We ran r2SCAN on bulk ZnSe (F-43m) in which 3.12% of the zinc sites are occupied by lithium (impurity density 6.9×10²⁰ cm⁻³) (periodic array of neutral dopants, at the undoped r2SCAN lattice, no spin-orbit coupling) (remark: not checked against measurements) and found that its band velocity relative to the undoped band's (corrected for the array's band folding, at the Fermi surface) is 0.97, its spectral weight kept by the unfolded band (at the Fermi surface) is 97 %, its share of the band on Li (at the Fermi surface) is 0.5 % and its share of the band on the replaced atom before doping (at the Fermi surface) is 0.7 %.
We ran ωB97M-V/C-PCM//B3LYP-D4 on the aqueous cleavage of the Al-Sb bond of Al(OH)2(H2O)-SbH2 (a cluster model of AlSb) by HCl (3 further explicit waters, etchant at 1 mol/L, its parts already together, a path on which the metal first binds the new group) (remark: this method missed its lab check; the change with temperature is unreliable; the metal has fewer neighbors than in many solids, so may react far more easily than its film; the metal may hold too few waters; ωB97M-V's barriers on metals are below measured ones) and found that its log10 of the Eyring rate per bond in s⁻¹ (80 °C, 1 mol/L of preassociated etchant) is 8.2.